Computed values

Formula, Space group, Theory, R(450 nm) [%], R(550 nm) [%], R(633 nm) [%], R(650 nm) [%]
orthorhombic In2Pd3P, Cmcm, r2SCAN, 48, 53, 57, 56
tetragonal NiFe2W, I-4m2, r2SCAN, 60, 56, 56, 56
hexagonal iridium monoboride, P-6m2, r2SCAN, 50, 53, 53, 52
rhombohedral Ag2PtMg4, R-3m, r2SCAN, 68, 72, 72, 72
cubic Laves phase Be2Nb, -, r2SCAN, 58, 52, 53, 55
orthorhombic Mn4WTa3, Pmmm, r2SCAN, 59, 61, 58, 58
tetragonal In2ZnMg, P4/mmm, r2SCAN, 88, 89, 89, 89
orthorhombic Pd2Ni3Ta, Cmmm, r2SCAN, 62, 60, 62, 64